Computed values

We ran TASK on CaSi₂O₅ [Pbam] and found that its theoretical min. direct gap minus Eg (TASK mGGA) is 0.01 eV. When VO(PO₄) [Cc] is calculated with TASK, the theoretical min. direct gap minus Eg (TASK mGGA) is 0.00 eV. We ran TASK on K₃Tl₂Sn₄ [Immm] and found that its theoretical min. direct gap minus Eg (TASK mGGA) is 0.00 eV. We ran TASK on Ca2SnS4 [I-42m] and found that its theoretical min. direct gap minus Eg (TASK mGGA) is 0.16 eV.